DFT results

1. amorphous SiO2 surface bearing 4.1 OH groups per nm², reaction O-H* + MoCp2H2 → O-MoH(C5H5)2* + H2 (MoCp2H2 = bis(cyclopentadienyl)dihydridomolybdenum) at a full inhibitor layer of (dimethylamino)trimethylsilane (bound by SiMe3(NMe2) + H* → SiC3H9* + C2H7N; 2.8 per nm²), less one molecule per cell,, surface cell area 1.45 nm²: ωB97M-V//r²SCAN+rVV10 (remark: not checked against measurements; a spectator ligand has slipped on or left its metal; one patch of a glass that a learned potential made; the slab has a lower form) E_TS − E(separated reactants) 1.87 eV, energy barrier with respect to the adsorbed state 2.66 eV, ΔE_TS, inhibited minus uninhibited surface, each at its best site 1.67 eV
2. lone Cu adatom on an Ti-doped Cu(100) surface (1/4 of top-layer sites substituted): transition-state theory on r²SCAN+rVV10 with PBEsol's prefactor (remark: not checked against measurements; the added element's arrangement is assumed; the prefactor is assumed, and may be tenfold off) exchange rate per path with a surface atom at 25 °C 1.2e+08 s⁻¹, exchange rate per path with a surface atom at 100 °C 1e+09 s⁻¹, exchange rate per path with a surface atom at 250 °C 1.2e+10 s⁻¹, exchange rate per path with a surface atom at 400 °C 4.6e+10 s⁻¹
3. OSG (SiCOH) with a Si-CH2-Si to Si-O-Si ratio of 1:3 (Si32C16O48H32 cell), reaction Si-C + H2O → Si-OH + H-C of one molecule with one Si-C bond, attack at the Si of one SiO2C2 unit, 1.86 Å bond taken as typical, leaving C attached to 2 H and 2 Si at 108°, 110° and 118° to this bond: transition-state theory on r²SCAN+rVV10 (remark: not checked against measurements; the glass is a bond-switching model; no tunnelling or back reaction) base-10 logarithm of the ZPE-inclusive rate prefactor in s⁻¹ at 900 °C 12.1
4. one H2S molecule on free-standing graphene with a six-atom hole (one ring) whose 6 rim atoms are replaced by N: r²SCAN+rVV10 (remark: r2SCAN+rVV10 missed its lab check on the few such cases measured; one such state, which may not be the lowest) energy relative to the free gas (dissociated and chemisorbed) -0.51 eV
5. gas-phase reaction e + AlBr2I → AlBrI + Br⁺ + 2e: CCSD(T)//ωB97X-D3(BJ) (remark: not checked against measurements) thermochemical threshold E_th(0 K) 15.83 eV
6. V_N in a TiN(111)/m-HfO2(001)/TiN(111) stack, electrode site coordinated to 6 Ti, 1.1 Å in from interface 1, density per area 6.3×10¹³ cm⁻²: r2SCAN (remark: one site in one model) nearest Ti-Ti distance spanning the vacancy 2.93 Å
7. gas-phase dissociative ionization e⁻ + Ta(NtBu)F2 → TaF2 + NtBu⁺ (rearranged) + 2 e⁻: PBE0-D3(BJ)//ωB97X-D3(BJ) (remark: not checked against measurements; a ground state's spin is unsure) thermochemical threshold E_th(0 K) 11.74 eV
8. La-doped wurtzite Al0.75Sc0.25N with La on 4.17% of cation sites, no applied stress, one SQS realization with cell contents Al34Sc12La2N48: LDA (remark: the same calculation in r2SCAN+rVV10 missed its lab check) k_t² 15.7 %
9. stepped H-terminated 4H-SiC(0001) surface with bilayer-high steps, reaction SiCl2(g) + H* → SiHCl2* (insertion in a surface bond) at a surface C atom at a step's edge, 2.62 nm² supercell: transition-state theory on ωB97M-V//r²SCAN+rVV10 with a CCSD(T) cluster correction (remark: not checked against measurements) log10 of the number of barrier crossings per second per free site from the gas at 1 Torr, 1100 °C -4.7, log10 of the number of barrier crossings per second per free site from the gas at 1 Torr, 1350 °C -3.6, log10 of the number of barrier crossings per second per free site from the gas at 1 Torr, 1600 °C -2.7, log10 k (s⁻¹) for barrier crossing from the adsorbed state, 1100 °C 4.1, log10 k (s⁻¹) for barrier crossing from the adsorbed state, 1350 °C 5.4
10. Si(100)-(2×1), with one H on each dimer atom, dichlorobis(cyclopentadienyl)hafnium adsorbed, 1.18 nm² cell: HSE06-D3(BJ)//r²SCAN+rVV10 (remark: not checked against measurements) adsorption energy for molecular (undissociated) adsorption, negative if favourable -0.75 eV
11. polar orthorhombic Hf0.5Zr0.5O2 with Ti substituting for 12.5% of the cations, no applied stress, one SQS realization with cell contents Hf14Zr14Ti4O64: r²SCAN+rVV10 (remark: not checked against measurements; uncertain, as one strain is very soft) polycrystalline bulk modulus in the Hill approximation 175 GPa, shear modulus (Voigt–Reuss–Hill average) 106 GPa
12. reaction [RuCl2(CO)3]2(g) + 26/3 SiH2I2(g) → Ru2Si3(s) + 13/3 SiI4(g) + 4/3 SiHCl3(g) + 6 CO(g) + 8 H2(g): optB88-vdW//rev-vdW-DF2 (remark: this method missed its lab check, putting depositions too far uphill) ΔE_rxn (electronic) 0.07 eV, Gibbs reaction energy at 200 °C, all gases at 1 bar each -5.93 eV, Gibbs reaction energy at 300 °C, all gases at 1 bar each -7.04 eV, Gibbs reaction energy at 400 °C, all gases at 1 bar each -8.16 eV
13. an adlayer of CH3C on Ru(10-11), 0.93 nm² cell: rev-vdW-DF2 average formation energy per adsorbate with respect to CH4 and H2 gases, 1.1 adsorbates/nm² 0.43 eV, average formation energy per adsorbate with respect to CH4 and H2 gases, 3.2 adsorbates/nm² 0.48 eV, average formation energy per adsorbate with respect to CH4 and H2 gases, 4.3 adsorbates/nm² 0.57 eV, average formation energy per adsorbate with respect to CH4 and H2 gases, 5.4 adsorbates/nm² 0.65 eV, average formation energy per adsorbate with respect to CH4 and H2 gases, 6.5 adsorbates/nm² 0.71 eV, average formation energy per adsorbate with respect to CH4 and H2 gases, 7.6 adsorbates/nm² 0.78 eV
14. Ti3Al in P63/mmc, randomly placed Al atoms on Ti sites, 6.2 per 100 lattice sites, or 8% of the Ti sites, atoms at rest, averaged over directions: r²SCAN + Kubo-Greenwood on PBEsol geometries (remark: not checked against measurements; unreliable and perhaps mostly an artifact, as the method gives even the perfect crystal a sizable resistivity; the host has few or slow carriers, so it may be off severalfold) ρ_0 195 uOhm cm, residual resistivity per unit defect concentration 31 μΩ cm per % of sites
15. SiH2(NEt2)2 adsorbed on chlorinated monoclinic HfO2(-111), with 2.3 terminal Cl and 6.9 bridging Cl per nm², adsorbed without dissociation, 0.57/nm²: r²SCAN+rVV10 surface deformation energy 0.01 eV, adsorbate contribution to the deformation energy 0.01 eV, interaction energy of the strained adsorbate and surface in the distortion/interaction analysis -0.70 eV, dispersion component of the adsorption energy from the nonlocal correlation functional -0.52 eV
16. splitting of CH3NH2* into co-products CH3* and NH2* on the (0001) face of cobalt: rev-vdW-DF2 (remark: not checked against measurements) surface reaction energy ΔE, each adsorbate in its own cell -0.20 eV